Compound; System; Theory; Result
gaseous ScCp3; name: tris(cyclopentadienyl)scandium; ωB97M-V//ωB97X-D3(BJ); "Sc 3d component of the MO hosting the attached electron after geometry relaxation of the anion 66 %; C 2p component of the MO hosting the attached electron after geometry relaxation of the anion 10 %; Sc 4s component of the MO hosting the attached electron after geometry relaxation of the anion 9 %; proportion of the added electron's orbital lying outside the occupied shells of the free atoms at the optimized anion geometry 14 %; excess-electron orbital RMS radius (optimised anion) 1.7 Å"
gaseous ScHCl2; name: dichlorohydridoscandium; ωB97M-V//ωB97X-D3(BJ); "Sc 3d component of the MO hosting the attached electron after geometry relaxation of the anion 60 %; Sc 4s component of the MO hosting the attached electron after geometry relaxation of the anion 23 %; proportion of the added electron's orbital lying outside the occupied shells of the free atoms at the optimized anion geometry 17 %; excess-electron orbital RMS radius (optimised anion) 1.6 Å"
gaseous Sc(SiH3)3; name: tris(silyl)scandium; ωB97M-V//ωB97X-D3(BJ); "Sc 3d component of the MO hosting the attached electron after geometry relaxation of the anion 68 %; Sc 4s component of the MO hosting the attached electron after geometry relaxation of the anion 12 %; proportion of the added electron's orbital lying outside the occupied shells of the free atoms at the optimized anion geometry 20 %; excess-electron orbital RMS radius (optimised anion) 1.4 Å"